DFT results

Compound; Space group; Case; Method; Remark; Result
m-HfO₂; -; Sc-for-Hf substitution, charge +1, spin 1, about C1 symmetry, nucleus: Hf with 7 O at 2.04 to 2.24 Å, 2.16 Å from the atom with the most spin; DFT-HSE06; a lower, rearranged state exists; "N↑ − N↓ in the atom's Voronoi cell -0.011 electrons; site-projected net spin of p character (PAW sphere) -0.001 electrons; atomic d spin population ρd (PAW sphere) -0.011 electrons"
the gas-phase protolysis ScBr3 + CH3CH2OH → Sc(CH3CH2O)Br2 + HBr; -; -; ωB97X-D3(BJ); -; "ΔS_rxn at 298 K and 1 bar -5.9 J/(mol K); ΔZPVE from reactants to products -11.8 kJ mol⁻¹"
interstitial N atom just below the stepped (321) surface of molybdenum; -; the most weakly bound atom of an adsorbed layer of 5.4 N atoms/nm² (3 per cell), with the others left on the surface, most stable site 2.15 to 4.3 Å deep; RPBE on rescaled rev-vdW-DF2 geometries; "the same calculation in rev-vdW-DF2 missed its lab check on pure metals; a whole plane shifted sideways, so it may depend on the slab's size"; ΔE relative to on-surface N 1.82 eV
amorphous GaZnO_x (Ga/Zn = 1/5); -; "Zn atom (bonded to 5 O; to 4 O without the defect; 2.48 Å from the defect) at interstitial H (charge -1; as a hydroxyl; nearest metals Zn at 2.3 Å, Zn at 2.4 Å, Zn at 2.5 Å, Ga at 2.5 Å and Zn at 2.7 Å)"; DFT-r2SCAN; "not checked against measurements; a learned potential made the glass; metals trap two of the electrons, and in HSE06 such forms are almost never as stable as charge +1; includes a lasting rearrangement of the glass; without the cell's charged background, about 0.2 eV higher per unit of positive charge; with the core hole its sign may differ"; "initial-state Zn 1s core-level shift (CLS) from the mean Zn binding energy in the defect-free film -0.22 eV; initial-state contribution to the Zn 1s binding energy shift, referenced to the same atom with no defect present -0.39 eV"
cubic GaP; -; complex of a Cd-for-Ga substitution and interstitial H, charge -1, spin 1/2, about C3v symmetry, nucleus: P with 1 H at 1.51 Å, 3 Ga at 2.35 to 2.36 Å and 1 Cd at 2.68 Å, 1.51 Å from the atom with the most spin; DFT-HSE06; "this charge is never the stable one; the isotropic part lacks core polarization"; "³¹P principal hyperfine coupling constant (smallest in magnitude) -56.6 MHz; ³¹P hyperfine parameter Ayy (principal value of intermediate magnitude) -88.9 MHz; ³¹P principal hyperfine coupling constant (largest in magnitude) -88.9 MHz"
m-ZrO₂; -; complex of a La-for-Zr substitution and interstitial H, charge +1, spin 1/2, about C1 symmetry; DD-PBE0 on HSE06 geometries; a lower, rearranged state exists; "net spin magnetization summed over all H sites 0.00 electrons; net spin magnetization summed over all La sites 0.03 electrons; net spin magnetization summed over all O sites 1.00 electrons; net spin magnetization summed over all Zr sites -0.03 electrons"
a-InGaZnO₄ (cooling rate 3 K/ps); -; "Ga atom (neighbours O at 1.83, 1.86, 1.88 and 1.91 Å; nearest metal Ga at 2.84 Å; 2.13 Å from the defect) at an O vacancy (charge +2; the missing O was bonded to 1 Ga and 2 Zn; nearest metals Zn at 2.1 Å, Ga at 2.1 Å, Zn at 2.9 Å, In at 2.9 Å and Ga at 3.1 Å)"; LAK ΔSCF on r2SCAN geometries; "not checked against measurements; a learned potential made the glass; includes a lasting rearrangement of the glass; without the cell's charged background, about 0.2 eV higher per unit of positive charge"; Ga 2p XPS binding energy shift vs. the mean over Ga atoms in the defect-free film 0.50 eV
VN; P6̄m2; interstitial Si; PBEsol on r2SCAN geometries; not checked against measurements; E_sol(Si) vs. bulk Si 8.06 eV
amorphous In-Ga-Zn-O (In:Ga:Zn = 1:3:6); -; "Zn atom (bonded to 4 O; 2.72 Å from the defect) at interstitial H (charge +1; as a hydroxyl; nearest metals Ga at 2.4 Å, Ga at 2.5 Å, Zn at 2.6 Å, Zn at 2.7 Å and Ga at 2.9 Å)"; LAK on r2SCAN geometries; "such values missed their lab check; a learned potential made the glass"; C_Q(⁶⁷Zn) -14.4 MHz
α-cristobalite SiO₂(101) with 2.4 OSi(CH3)3 nm⁻² and 2.4 OH nm⁻²; -; reaction O-H* + InMe3 → O-InMe2* + CH4 (first ligand exchange), 1.63 nm² cell; transition-state theory on HSE06-D3(BJ)//r2SCAN+rVV10; r2SCAN+rVV10 missed its lab check on barriers; "log10 of the pseudo-first-order rate constant (s⁻¹) for reaction of a free site with the gas at 1 Torr and 100 °C -1.6; log10 of the pseudo-first-order rate constant (s⁻¹) for reaction of a free site with the gas at 1 Torr and 200 °C -1.4; log10 of the pseudo-first-order rate constant (s⁻¹) for reaction of a free site with the gas at 1 Torr and 300 °C -1.3; log10 of the pseudo-first-order rate constant (s⁻¹) for reaction of a free site with the gas at 1 Torr and 400 °C -1.2; base-10 log of the elementary-step rate constant, in s⁻¹, from the adsorbed initial state at 100 °C 3.6; base-10 log of the elementary-step rate constant, in s⁻¹, from the adsorbed initial state at 200 °C 5.4"
Zn at the coherent Σ3 (112)[11̄0] twin STGB of W (bcc); -; substituting for W, 8.13 solute atoms per nm²; r2SCAN + Landauer transport; "this method missed its lab check on pure metals' clean boundaries; may not be converged"; "excess specific resistance relative to the clean boundary 0.659 fΩ m²; area-specific resistance 1.65 fΩ m²; average electron reflection coefficient 58.1 %; ballistic Landauer conductance per unit area 0.3512 ×10¹⁵ S/m²"
Cr_1 on Re(0001); -; -; r2SCAN+rVV10; "this method missed its lab check on barriers; functionals disagree on its spin"; ΔE_hop, easy direction 0.094 eV
perovskite SrHfO₃:Zn,Nb (1 Zn_Hf + 2 Nb_Hf per 8 f.u.); -; lowest arrangement found, stress-free, space group P-1, pseudocubic axes a ≤ b ≤ c; DFT (LDA); the same calculation in r2SCAN+rVV10 missed its lab check; "frequency of the soft mode polarized along a 188 cm^-1; soft TO mode frequency for E ∥ b 189 cm^-1; soft phonon frequency for polarization along c 164 cm^-1; soft-mode fraction of the ionic dielectric constant along a 0.11; b-axis soft-mode contribution normalized to the b-axis ionic dielectric constant 0.13; fraction of the c-axis ionic permittivity due to the soft mode 0.19"
aqueous oxidation of the Si-Si bond of SiH(NH2)2-SiH3 (a cluster model of silicon-rich nitride) by H2O2; -; 3 further explicit waters, etchant at 1 mol/L, multistep oxidation; LC-ωPBE-D3(BJ)/SMD//B3LYP-D4; "this method missed its lab check; rough, as its top isn't a saddle"; "Gibbs free energy barrier at 25 °C (largest rise from the reactants or any preceding minimum) 57.1 kJ mol⁻¹; log10 of the reaction rate per bond in 1/s from the Eyring equation at 25 °C with 1 M etchant 2.8"
migration of atomic carbon out toward the stepped (211) face of rhodium; -; 1.4 C atoms/nm², from its most stable site 2.15 to 4.3 Å deep to that up to 2.15 Å deep; RPBE + harmonic transition-state theory on rescaled rev-vdW-DF2 geometries and vibrations; the same calculation in rev-vdW-DF2 missed its lab check; "log₁₀ k (T = 200 °C, k in s⁻¹) -2.9; log₁₀ k (T = 300 °C, k in s⁻¹) -0.2; log₁₀ k (T = 400 °C, k in s⁻¹) 1.8"
interstitial H in non-crystalline In-Sn oxide of metal ratio In:Sn = 9:1; -; 18 sampled sites that can trap electrons, Fermi level at the conduction band minimum; HISS; "a learned potential made the glass; not checked against measurements"; sites stable in the +1 charge state, as a share of all sites 100 %